## Zr3ScN4 in Pm-3m
MS2 results
remark: doubtful: it includes the strain energy of another functional's geometry
E<sub>mix</sub> (ref. ZrN and ScN, both Fm-3m): -22.67 meV atom⁻¹